With DFT (r2SCAN), we obtain for the interstitial-substitutional B-Cl pair (Cl on the Cu site) in copper (Cu) [Fm-3m, no. 225] (108-site supercell, pair separation 3.97 Å, 1 common host neighbor, B coordinated by 6 Cu) a displacement of Cl off the lattice site of 0.22 Å.